Crystal; Symmetry; Case; Functional; Mean distance from Si to 3 As neighbours (for the defect's Si, 64-site cell, one k-point) [Å]
zincblende AsGa; F-43m; Si dopant on a Ga site neighboring an As-site vacancy, charge 0, Cs symmetry; PBEsol at r2SCAN's lattice; 2.469